{"formula": "ZrHfS₄", "sg": "C2/m, #12", "case": "uniaxial strain ε = -3% along [010]", "xc": "r2SCAN+rVV10", "calculated smallest valence-to-conduction band gap at the same k-point [eV]": 1.030}
{"formula": "M-fergusonite NbLuO₄", "case": "uniaxial strain ε = +0.8% along [100]", "xc": "SCAN+rVV10", "calculated smallest valence-to-conduction band gap at the same k-point [eV]": 4.133}
{"formula": "AlAuNb", "sg": "I4mm, #107", "xc": "DFT (r2SCAN)", "volume per atom [Å3/atom]": 16.6}
{"formula": "Zr₂HfS₄Se₂", "sg": "Cm, #8", "xc": "HSE06+D3", "mean Hf–neighbor distance (6 nearest neighbors) [Å]": 2.575, "mean Zr–neighbor distance (6 nearest neighbors) [Å]": 2.597}
{"formula": "BiCaBaBr", "sg": "R3̄m, #166", "xc": "TPSS", "remark": "doubtful: it includes the strain energy of another functional's geometry", "formation energy per atom [eV/atom]": -1.51}
{"formula": "HgMgTe₂", "sg": "P4̄m2, #115", "xc": "mBJ", "calculated band gap Eg [eV]": 1.33}
{"formula": "NaYOS", "sg": "R3̄m, #166", "xc": "DFT (LDA)", "electron band mass [m0]": 0.39}
{"formula": "AgCu₂Nb", "sg": "P4/mmm, #123", "xc": "hybrid DFT (HSE06)", "formation energy per atom [eV/atom]": 0.15}
{"formula": "K2CdGeS4", "sg": "C2", "xc": "hybrid DFT (HSE06)", "compression modulus [GPa]": 26}
{"formula": "In₄Al₂AsBi₅", "sg": "P3m1, #156", "xc": "PET-MAD-S 1.6 (machine-learned potential)", "frequency of the lowest Γ-point optical mode (negative values denote imaginary frequencies) [cm-1]": 20.45}
{"formula": "GaCo₂Sc₃", "sg": "P4/mmm, #123", "case": "uniaxial strain ε = -2.4% along [001]", "xc": "DFT (r2SCAN)", "frequency of the lowest Γ-point optical mode (negative values denote imaginary frequencies) [cm-1]": 110.0}
{"formula": "ZnCd₄Te₅", "sg": "I4̄m2, #119", "xc": "PET-OMat-S+D3(BJ) (machine-learned potential)", "remark": "without LO-TO splitting", "top zone-centre optical mode [cm-1]": 178}
{"formula": "TiF", "sg": "R3̄m, #166", "case": "external pressure of 1.5 GPa", "xc": "rVV10", "frequency of the lowest Γ-point optical mode (negative values denote imaginary frequencies) [cm-1]": 138.2}
{"formula": "Ir3Si", "sg": "P4/mmm", "xc": "hybrid DFT (HSE06)", "c13 [GPa]": 275.2, "c33 [GPa]": 491.2, "c44 [GPa]": 98.93, "ν (Hill average)": 0.342, "polycrystalline P-wave velocity [km/s]": 5.103, "polycrystalline transverse sound velocity [km/s]": 2.500}
{"formula": "RhSn2", "sg": "Fm-3m", "xc": "DFT (r2SCAN)", "ρ(300 K) [μΩ cm]": 13.7}
{"formula": "TiCo4Ga", "sg": "F-43m", "xc": "DFT (PBEsol)", "volume per atom [Å3/atom]": 11.6}
{"formula": "Li2BaSbP", "sg": "I4mm", "xc": "hybrid DFT (HSE06)", "calculated smallest valence-to-conduction band gap at the same k-point [eV]": 0.889}
{"formula": "Nb2Mn3Sn", "sg": "R-3m", "case": "on the lattice of Nb2Mn3Ge", "xc": "BLYP", "calculated band gap Eg [eV]": 0.00}
{"formula": "Mo₂W₈NbTa", "sg": "P1̄, #2", "xc": "SevenNet-l3i5 (machine-learned potential)", "polycrystalline transverse sound velocity [km/s]": 2.158, "Debye temperature (elastic) [K]": 285.6}
{"formula": "AlTi₄O₂S", "sg": "P6̄m2, #187", "xc": "hybrid DFT (HSE06)", "remark": "without LO-TO splitting", "top zone-centre optical mode [cm-1]": 483}
{"formula": "Sn₂InAg", "sg": "P4/mmm, #123", "xc": "DFT (PBEsol)", "volume per atom [Å3/atom]": 23.6}
{"formula": "Ga2PSb", "sg": "P3m1", "case": "+1% uniaxial strain along [1-100]", "xc": "r2SCAN+SOC", "average DOS within approximately ±0.2 eV of the Fermi level [states/eV per atom]": 0.023}
{"formula": "Al₇Ti", "sg": "P2/m, #10", "xc": "DFT (r2SCAN)", "lattice constant a [Å]": 4.914, "b lattice parameter [Å]": 2.868, "c-axis lattice parameter [Å]": 9.200, "density ρ [g/cm3]": 3.069, "mean distance to the closest neighbouring atom [Å]": 2.768, "conventional unit cell angle β [°]": 98.93}
{"formula": "Cd₃PbSe₃Te", "sg": "Pmm2, #25", "case": "+1.5% biaxial strain parallel to (010)", "xc": "optPBE-vdW", "energy relative to the unstrained structure [meV per atom]": 1.822, "average of the two in-plane principal stresses (tension taken as positive) [GPa]": 0.643}